Computed values

When the H_i-Be_Si complex in 4H-carborundum (4H polytype, charge 0, spin 1/2, on the quasi-cubic site of Si, about C1 symmetry, nucleus: C with 4 Si at 1.89 to 1.92 Å, 3.03 Å from the atom with the most spin) is calculated with r²SCAN on HSE06 geometries, the net spin within the atom's Voronoi cell is 0.064 electrons.
When interstitial O in VSi2 (P6222) (under 1 bar each of H2O and H2, if no compound forms) is calculated with PBEsol on rescaled r²SCAN geometries (remark: not checked against measurements), the common logarithm of the equilibrium O-to-host atom ratio in solid solution at 100 °C is -36.9, the common logarithm of the equilibrium O-to-host atom ratio in solid solution at 400 °C is -21.4 and the common logarithm of the equilibrium O-to-host atom ratio in solid solution at 800 °C is -14.0.
When an O atom (bonded to 1 In, 1 Ga and 1 Zn at 1.82 to 2.13 Å) in amorphous In-Ga-Zn oxide (In:Ga:Zn = 2:1:3) (defect-free, quenched sample 5) is calculated with r²SCAN with semicore states (remark: such values missed their lab check; a learned potential made the glass), the ¹⁷O quadrupole coupling constant (C_Q) is 4.32 MHz.
When SiH(NMe2)3 adsorbed on bare TiN(111), ending in Ti (molecular adsorption, coverage 1.08 nm⁻²) is calculated with r²SCAN+rVV10 (remark: the slab's magnetism is unchecked; the slab's magnetism is probably much exaggerated; at best metastable, as a reacted form is lower in r2SCAN+rVV10), the E_def,surf is 0.16 eV, the distortion energy of the adsorbate, E_dist,ads is 3.24 eV, the interaction term of the adsorption energy, with adsorbate and surface in their deformed geometries is -5.36 eV and the ΔE_c,nl on adsorption (nonlocal dispersion term) is -1.01 eV.
When an ordered monolayer of the alkene C20H40 (Ge-H* + R-CH=CH2 → Ge-CH2CH2R*, R = octadecyl) on H–Ge(111) (one H on each surface Ge) (molecules packed at 3.61 per nm², 1 to a cell) is calculated with r²SCAN+rVV10 on rev-vdW-DF2 geometries (remark: this kind of calculation missed its lab check; such changes were mostly too negative), the coating-induced vacuum level shift without band bending is -0.70 eV.
When the recoil ejection of Zn from the surface of bare wz-ZnO(10-10) (θ = 50° from the outward normal, φ random over open azimuths, Zn with 3 Zn-O surface bonds sitting 0.34 Å beneath the highest atom, 1.34 nm² cell, T = 0 K) is calculated with r²SCAN molecular dynamics (remark: not checked against measurements; may be off, as the trajectory didn't conserve energy well; it probably has to squeeze past another atom), the E_th for recoil ejection is 10.5 eV and the recoil threshold energy normalised by the frozen-atom removal energy is 1.63.
When a C atom (bonded to H and 2 C; one of 4 alike) of intact adsorbed HfCp2Cl2 on hydroxylated monoclinic ZrO2(-111), with 4.5 bridging OH per nm² (coverage 0.75 per nm²) is calculated with PBEsol ΔSCF on r²SCAN+rVV10 geometries (remark: not checked against measurements; partly dissociated, with a bond stretched by over 18%; at best metastable, as a reacted form is lower; a bond of the surface opens), the core-level C 1s binding-energy shift (relative to C bonded to H, 2 C and Hf in gaseous HfCp2Cl2) is -2.32 eV.
When a Zn atom (bonded to 4 O; 3.71 Å from the defect) at an O vacancy (charge +2; the missing O was bonded to 1 In and 3 Zn; nearest metals Zn at 2.4 Å, In at 2.4 Å, Zn at 2.5 Å, Zn at 2.7 Å and Zn at 2.9 Å) in amorphous In-Zn mixed oxide with a molar In-to-Zn ratio of 1:3 is calculated with HSE06 on r²SCAN geometries (remark: such values missed their lab check; a learned potential made the glass), the QCC C_Q for Zn-67 is 17.1 MHz.
When an O atom (in C12H28HfO4; bonded to C and Hf, and to Si of the surface) of reacted Hf(OiPr)4 (split into C9H21HfO3 (on O) and C3H7O (on Si)) on non-crystalline SiO2 carrying 4.1 OH per nm² of surface (at a coverage of 0.34/nm²) is calculated with r²SCAN ΔSCF on r²SCAN+rVV10 geometries (remark: not checked against measurements; one small patch, and a learned potential made the glass; the surface is metastable, as it has a lower form; other products may be lower), the core-level O 1s binding-energy shift (relative to O bonded to C and Hf in gaseous Hf(OiPr)4) is 1.66 eV, the initial-state part of the O 1s shift (relative to O bonded to C and Hf in gaseous Hf(OiPr)4) is 1.92 eV and the final-state (screening) part of the O 1s shift (relative to O bonded to C and Hf in gaseous Hf(OiPr)4) is -0.26 eV.
We ran optB88-vdW//rev-vdW-DF2 on the cyclo-C(CH3)CH2CH2CH2CH adsorption structure on Ir(100) (remark: the same calculation in rev-vdW-DF2 missed its lab check) and found that its ΔE_ads (negative for stable adsorption) is -1.75 eV and its formation energy referenced to gas-phase CH4 and H2 is 3.50 eV.
When an O atom (bonded to 2 In and 2 Ga; to 1 In and 2 Ga without the defect; 3.45 Å from the defect) at an O vacancy (charge +2; the missing O was bonded to 1 In and 2 Ga; nearest metals Ga at 2.6 Å, In at 2.6 Å, Ga at 2.8 Å, Ga at 3.0 Å and Ga at 3.2 Å) in amorphous In-Ga-Zn oxide (In:Ga:Zn = 1:4:1) is calculated with r²SCAN (remark: such values missed their lab check; a learned potential made the glass), the ¹⁷O quadrupole coupling constant (C_Q) is -2.43 MHz and the quadrupolar asymmetry parameter η_Q is 0.57.
We ran PBEsol on the band of the C-H stretch of CH3 bonded to N (the 6th highest in wavenumber of 7 such; 4 modes per cell) at the reacting site after the step Ta(NMe2)5 → Ta(NMe2)4* + NMe2* on bare Ru(0001) surface (cell area 1.0 nm²) (remark: not checked against measurements; another conformer than in r2SCAN+rVV10; the product may have lower forms) and found that its IR intensity per cell from the dynamic dipole normal to the surface is 1.1 km/mol.
We ran r²SCAN+rVV10 on NH2 on the P-dimer-terminated InP(100)-(2×2) surface with one H on each dimer (molecular adsorption, coverage 0.72 nm⁻²) (remark: a self-trapped state could be lower; the gap nearly closes, so it's sensitive to the cell and method; at best metastable, as a reacted form is lower in r2SCAN+rVV10) and found that its net atoms-in-molecules (Bader) charge on the adsorbate is -0.68 e, its vacuum energy level shift on adsorption is -0.87 eV and its size of the Hirshfeld-partitioned spin moment on the adsorbed species is 0.00 μB.
We ran HSE06 on Mn_Al in 2H-aluminium nitride (charge +1, spin 3/2, about Cs symmetry, nucleus: Al with 4 N at 1.87 to 1.94 Å, 3.05 Å from the atom with the most spin, mean of 2 alike) and found that its ²⁷Al nuclear quadrupole coupling constant (NQCC) is 5.88 MHz, its electric field gradient asymmetry parameter is 0.27, its net spin within the atom's Voronoi cell is 0.004 electrons, its atomic s spin population ρ_s (PAW sphere) is 0.001 electrons, its p-orbital spin population in the atom's PAW sphere is 0.001 electrons and its d contribution to the site's PAW-sphere spin magnetisation is 0.001 electrons.
When a tin adatom on tungsten (100) is calculated with transition-state theory on r²SCAN+rVV10 (remark: this method missed its lab check on barriers; the slab's magnetism may be an artefact), the surface-diffusion hop rate per path, second-lowest-barrier direction, 25 °C is 1.6e-14 s⁻¹, the surface-diffusion hop rate per path, second-lowest-barrier direction, 100 °C is 3.2e-09 s⁻¹, the surface-diffusion hop rate per path, second-lowest-barrier direction, 250 °C is 0.0036 s⁻¹ and the surface-diffusion hop rate per path, second-lowest-barrier direction, 400 °C is 8.2 s⁻¹.
When the surface reaction CH2N* → HCN* + H* over θ-CuAl2(101) (Al/Cu termination) is calculated with rev-vdW-DF2 (remark: not checked against measurements), the ΔE_rxn (species adsorbed separately) is 0.42 eV.